Calculated properties

Cu$_{20}$Zn$_3$Be$_7$O$_{40}$ (copper zinc beryllium oxide) (space group P3m1); r2SCAN; volume per atom 9 Å^3/atom
Si$_3$BN$_5$ (space group P$\bar{6}$2c); r2SCAN; magnetic moment 0.0 μB per atom
Ta$_2$VO$_7$ (tantalum vanadium oxide) (space group P2$_1$/c); r²SCAN+U+rVV10 (remark: the magnetic order is undecided); magnetic moment 0.1 μB per atom
Cs4NaInSn3 (space group Cc); HSE06; calculated direct band gap 1.16 eV; calculated E$_g$ (with SOC) 1.01 eV
CrMoO3 (space group R-3); r²SCAN+U; bulk modulus B$_0$ 214 GPa
NbTeF2 (space group C2/m); r²SCAN+rVV10; density 5.01 g/cm^3; energy of cohesion 4.84 eV/atom; density of states at the Fermi level 0.147 per eV per atom
Mn-Ni-Ga compound Mn$_2$NiGa (space group P4/nmm); r2SCAN; magnetic moment 0.3 μB per atom
PbHg2F6 (space group Cmce); r2SCAN; calculated bandgap energy 1.8 eV
RbBa$_3$Ni$_2$Ir$_2$O$_{12}$ (space group P$\bar{6}$m2); r2SCAN; density 7.28 g/cm^3; decomposition energy ΔE$_d$ (compound minus competing phases) 26 meV per atom; energy of cohesion 4.95 eV/atom; density of states at the Fermi level 0.23 per eV per atom
Mg19SbCN9S2 (space group P63/mmc), (10-12) surface; r2SCAN; γ$_{surf}$ 1.5 J m⁻²
Nb-Mn-Os compound NbMn$_3$Os$_2$ (space group R32), NSP calculation; r2SCAN; volume per atom 13 Å^3/atom
LiHgAs (lithium mercury arsenide) (space group Pnma); r²SCAN+rVV10; rigidity modulus 22 GPa; E 56 GPa
GaSnSb (gallium tin antimonide) (space group P6$_3$/mmc); r²SCAN+rVV10; volume per atom 31 Å^3/atom
LiFe$_2$N$_2$ (lithium iron nitride) (space group P$\bar{4}$m2); r2SCAN; maximum local moment m$_{max}$ 3.30 Bohr magnetons; saturation magnetic polarisation J$_s$ 0.00 T; E(lowest non-FM order) − E(FM) -389.8 meV per magnetic atom
YScF$_6$ (yttrium scandium fluoride) (space group Pmn2$_1$); r2SCAN; density 4.49 g/cm^3; decomposition energy ΔE$_d$ (compound minus competing phases) 23 meV per atom; energy of cohesion 6.03 eV/atom
Mn$_3$CuC (manganese copper carbide) (space group Pm$\bar{3}$m); r2SCAN; bulk modulus B$_0$ 116 GPa